DFT results

Formula; Space group; System; Method; Result
ZrTiTe4; No. 10; ε_biax = +1.2% in the (100) plane; r2SCAN+D3(BJ); volume 29.3 Å³/atom
K2TaNbO6; No. 8; under uniaxial strain of -1% in the [001] direction; DFT (r2SCAN); volume 12.8 Å³/atom
C12H8N2Te4; No. 2; -; r2SCAN+D3(BJ); "lattice parameter a 3.458 angstrom; unit-cell edge length b 9.225 angstrom; lattice parameter c 10.73 angstrom; mass density 3.421 g/cm^3; ⟨dNN⟩ 1.345 angstrom; shortest Te nearest-neighbour distance 1.709 angstrom"
MgGa6Al; No. 123; under 5 GPa pressure; OFR2; electronic density of states near the Fermi level (within about 0.2 eV) 0.355 states/eV per atom